Calculated properties

1. monoclinic AlGa3PAs3 (space group Cm, no. 8): DFT (LDA) (remark: doubtful: it includes the strain energy of another functional's geometry) formation energy from the elements -0.36 eV atom⁻¹
2. monoclinic PdIrGeSi (space group Pm, no. 6), (100) biaxial strain, ε = -2.4%: DFT (LDA) maximum first-shell bond length around palladium 2.982 Å, (100) out-of-plane strain 2.229 %
3. monoclinic CoCl2 (cobalt chloride) (space group C2/m, no. 12): DFT (LDA) (remark: not the ground state) largest on-site spin moment 2.265 Bohr magnetons; vs lab value: CoCl2 (R-3m): ordered moment 3.15 μB (for Co, 4.2 K)
4. orthorhombic FeGe2 (iron germanide) (space group Fmmm, no. 69), ε_biax = +2% in the (110) plane, all other strains zero: CHGNet 0.3.0 (machine-learned potential) energy relative to the unstrained structure 5.939 meV/atom, average in-plane stress (σxx + σyy)/2 (tensile > 0) 3.275 GPa
5. hexagonal In2SeS (space group P-6m2, no. 187): PBE+D4 reciprocal of the direction-averaged inverse hole effective mass 0.159 m_0
6. WMoS4 (tungsten molybdenum sulfide), atomically thin sheet, +1% uniaxial strain along the shortest lattice vector: AM05 calculated minimum vertical band gap 1.782 eV
7. fcc Fe: DFT (PBE) (remark: not the ground state) magnetic moment per atom 1.06 μ_B/atom; vs lab value: Fe (fcc, Fm-3m): saturation moment per atom 2.5 μB (film, metastable fcc, epitaxial, high-spin, lattice constant 3.65 A)
8. monoclinic SnGe3Si2N8 (space group Pm, no. 6), (010) biaxial strain, ε = +1%: DFT (PBE) calculated VBM–CBM gap 1.74 eV